{"formula": "RuSi", "sg": "Pm-3m", "case": "stretched along [100] with all other stress components relaxed to a constant 8 GPa hydrostatic pressure, stress and strain in excess of their hydrostatic values", "xc": "r2SCAN", "ε_trans along [010] at ε_axial = +1% [%]": -0.2, "ε_trans along [010] at ε_axial = +2.5% [%]": -0.5, "ε_trans along [010] at ε_axial = +5% [%]": -1.0, "ε_trans along [010] at ε_axial = +7.5% [%]": -1.7, "ε_trans along [010] at ε_axial = +8.8% [%]": -2.1}
{"formula": "GaN", "sg": "P63mc", "case": "ordered alloy with Sc on 1 of 8 Ga sites, wurtzite structure, neutral Ga7ScN8 cell of symmetry P3m1, in tension along [0001], other stresses relaxed", "xc": "r2SCAN", "transverse strain perpendicular to the loading direction and to [2-1-10] at 1% tensile strain [%]": -0.2, "transverse strain perpendicular to the loading direction and to [2-1-10] at 2.5% tensile strain [%]": -0.5, "transverse strain perpendicular to the loading direction and to [2-1-10] at 5% tensile strain [%]": -1.0, "transverse strain perpendicular to the loading direction and to [2-1-10] at 7.5% tensile strain [%]": -1.4, "transverse strain perpendicular to the loading direction and to [2-1-10] at 10% tensile strain [%]": -1.7, "transverse strain perpendicular to the loading direction and to [2-1-10] at 12.5% tensile strain [%]": -1.9}